[r2SCAN meta-GGA] Zr4Pt4Ga2SbHTe (P1), no spin: volume = 19.5 Å³/atom
[r2SCAN meta-GGA] RhVO4 (Cmcm, orthorhombic): energy above competing phases = -41 meV/atom
[the study of adsorption in BEEF-vdW (on RPBE's structures)] ErNi2Si2 (I4/mmm, tetragonal), (103) facet: spread of the adsorption energy of N over BEEF-vdW's ensemble = 0.35 eV
[r2SCAN+rVV10] Sc2OsZn (Fm-3m), (111) surface, another cut: surface energy = 1.94 J/m2
[r2SCAN+rVV10] CsCaAs (P6_3/mmc, hexagonal), (0001) facet (remark: may be polar): surface energy = 0.43 J/m2
[rev-vdW-DF2] YOBr (Pmmn, orthorhombic): volume = 23.6 Å³/atom
[r2SCAN meta-GGA] ReGaSi (P4/nmm, tetragonal): density = 11.56 g/cm³, energy above competing phases = -43 meV/atom, cohesive energy = 5.34 eV/atom
[NEVPT2] Al2V2Re2O15 (R-3m): energy of Cr³⁺'s ⁴T2 band = 1.90 eV, energy of Cr³⁺'s ⁴T1(F) band = 2.88 eV
[DFT (PBEsol)] LaNi2Ge2 (I4/mmm, tetragonal): volume = 16.9 Å³/atom
[r2SCAN meta-GGA] Ir2ZnB (P6_3/mmc, hexagonal): volume = 12.3 Å³/atom
[DD-r2SCANH with spin-orbit coupling] NaTaO3 (R-3, rhombohedral): computed band gap = 7.76 eV; vs experiment: NaTaO3 (phase not stated): band gap 4.0 eV (powder, NiO-loaded photocatalyst)
[r2SCAN+rVV10] BaSeS (P-1, triclinic): net moment = 0.00 μB/atom
[HSE06 hybrid DFT] ZnCl2 (I-42d, tetragonal): computed least direct gap = 5.49 eV
[r2SCAN meta-GGA] Ca5Pt2As (Cmcm, orthorhombic): density = 5.41 g/cm³, cohesive energy = 4.04 eV/atom, states at Fermi level = 0.341 per eV per atom
[r2SCAN+rVV10] CsNiRu2Sb3 (Immm, orthorhombic): computed band gap = 0.00 eV
[r2SCAN meta-GGA] Co2PbP2 (I4/mmm, tetragonal): computed band gap = 0.00 eV
[VASP (PBE, initial state)] +2% strained H3C-Si-NH-Si-H dimer structure: Si 2p shift of the right atom = 0.20 eV
[r2SCAN meta-GGA] AcInO3 (Pnma): energy of formation = -2.79 eV/atom
[r2SCAN meta-GGA] KP4N7 (Pmn2_1, orthorhombic), (101) facet: surface energy = 1.32 J/m2
[r2SCAN meta-GGA] SrRuIr2B2 (Cmmm), no spin: volume = 13.6 Å³/atom
[our DFT code (PBEsol)] Si: silicon with 2 Si added, in charge state +2, structure d2ffb7: energy from the start = 0.16 eV
[r2SCAN meta-GGA] BaSrPdAg (Pmmn, orthorhombic): net moment = 0.00 μB/atom
[r2SCAN+rVV10, against HSE06's band edges] ThSnS4 (I4_1/a, tetragonal), Ga_Sn center: defect's donor level, below the conduction-band bottom = 1.08 eV, defect's acceptor level, above the valence-band top = 0.63 eV, defect's deepest level, from the nearer band edge = 0.63 eV
[HSE06, with the vacuum from r2SCAN+rVV10] ZnIn2Te2O10 (P42/mnm), (110) surface: ionisation energy by HSE06 = 9.57 eV, electron affinity by HSE06 at the most stable face = 6.92 eV
[r2SCAN+rVV10] YPd3Se4 (Pm-3n), (310) surface: surface energy = 0.84 J/m2
[r2SCAN meta-GGA] cubic Laves phase UAl2: energy of formation = -0.27 eV/atom; vs experiment: formation enthalpy -22.3 kcal/mol
[our DFT code (PBEsol)] In2O3: In2O3 with 1 N and 2 H added, in charge state −1, structure 776a2a: energy from the start = -3.14 eV
[r2SCAN meta-GGA] MgZn2-type EuMg2: energy of formation = -0.12 eV/atom
[r2SCAN meta-GGA] CaFeIrSi2 (I-4m2): net moment = 0.00 μB/atom
[VASP (PBEsol with hybrid band edges)] BP:Be (N_Be = 10^17.4 cm⁻³, T_growth = 830 °C, anion share = 0.8): log10 of the holes per cm³ = 17.28, acceptor level = 0.0792 eV, log10 of the solubility per cm³ = 17.59, supersaturation = -0.0821 eV
[the study of doping limits (r2SCAN, against HSE06's band edges)] Ca2RuH6 (Fm-3m): n-type doping limit below the conduction-band bottom = -0.35 eV, p-type doping limit above the valence-band top = 1.28 eV, higher doping limit = 1.28 eV
[Quantum ESPRESSO (PBE, equivalent core)] surface of NC–Si–NH–Si(O)–F dimers strained by −2%: N 1s shift = -1.20 eV, Si 2p shift of the left atom = 1.42 eV